Simulation summary

WZrN (No. 129), neutral N vacancy, calculated in a cell of 24 atoms by r2SCAN+D3(BJ)-ATM → density of states within about 0.4 eV of the Fermi level 0.727 states/eV per atom